Within r2SCAN, a (010) slab of KH2PO2 (C2/c) (2 H termination above K) is found to have an outward displacement of the outermost H atoms relative to the slab centre of 0.07 angstrom.